1. SiC (P63mc), 4H polytype, in biaxial tension in (11-20), equal strains in the plane, free along its normal: DFT-PBEsol mean in-plane true stress σ_∥ (biaxial ε = 0.8%) 4.30 GPa, mean in-plane true stress σ_∥ (biaxial ε = 2%) 10.4 GPa, mean in-plane true stress σ_∥ (biaxial ε = 4%) 19.5 GPa, mean in-plane true stress σ_∥ (biaxial ε = 6%) 27.2 GPa, mean in-plane true stress σ_∥ (biaxial ε = 8%) 33.5 GPa, mean in-plane true stress σ_∥ (biaxial ε = 10%) 38.4 GPa